Calculated properties

EAM (force field) gives the (11-20) surface of CoNi3Cu2 (space group P3m1) (6.2 Å film) a surface energy σ of 1.96 J m⁻². DFT-r2SCAN predicts that the GeHfNi(10-10) surface (space group No. 186) (film thickness 3.5 Å) has a surface energy σ of 2.23 J m⁻². r2SCAN+SOC predicts that germanium on the gallium site (next to 4 Sb) in Ga$_{3}$InP$_{2}$Sb$_{2}$ (space group No. 115) (substitution level 1/12) has a substitution energy of 1.25 eV. DFT-r2SCAN gives a neutral hafnium-site vacancy (6-fold site) in Hf$_{3}$N$_{2}$Sn (space group No. 194) (pure-element reservoirs, 36-atom supercell) an energy of formation of 2.65 eV. MACE-MPA-0 (machine-learned potential) gives Al$_{2}$O$_{11}$PSc$_{6}$ (space group No. 1) (intermediate defect pair) an energy change ΔE on forming the pair from isolated defects of -3.487 eV. PBEsol+DMFT predicts that As substituting for Co in MnCo2Ge (space group Fm-3m) (1 in 16) has a max. long-lived d moment (PM state) of 3.411 Bohr magnetons and a max. instantaneous d moment of 3.590 Bohr magnetons. DFT-HSE06 gives W substituting for Nb in Nb3In (space group Pm-3n) (1 in 24) a near-Fermi-level density of states (DOS, window half-width ≈ 0.4 eV) of 1.040 states/eV per atom. BLYP predicts that Ti2WP2 (space group P4/mbm) has an atomic volume of 15.0 Å³ per atom. DFT-r2SCAN predicts that barium on the potassium site in a sheet of Br$_{4}$KOOs (substitution level 1/4) (remark: doubtful: the cells may be in different spin or electronic states, so their differences needn't come from the stated change) has a net spin magnetization integrated over the cell of 1.625 Bohr magnetons. DFT-r2SCAN gives Cd4SnSe5 (space group I4/mmm) an atomic volume of 23.8 Å³ per atom. PBEsol+D3 gives ZnSnO3 (space group C2) an electron band mass of 0.25 m₀. DFT-r2SCAN gives the (001) surface of FeSbTe (space group P21/c) (5.9 Å film) (remark: doubtful) a work function of 4.36 eV. MS2 gives a neutral mercury-site vacancy (site 2 of 3) in CrHg$_{5}$O$_{6}$ (space group No. 15) (pure-element reservoirs, 24-atom supercell) (remark: doubtful: it includes the strain energy of another functional's geometry) an energy of formation of 1.37 eV. DFT-r2SCAN predicts that the (100) surface of Fe5Ir4 (space group I4/mmm) (7.8 Å film) has a surface energy σ of 2.84 J m⁻². DFT-r2SCAN gives Au substituting for Cd in BeCdSi2As4 (space group I-4) (1 in 4) a calculated maximum bandgap in the neighbourhood of the Fermi energy of 1.159 eV and a calculated E$_{gap}$ (HOMO-LUMO) of 0.000 eV. BEEF-vdW gives the ζ-C$_{3}$V$_{4}$(10-11) surface (film thickness 12.5 Å) a near-Fermi-level density of states (DOS, window half-width ≈ 0.2 eV) of 0.580 states/eV per atom.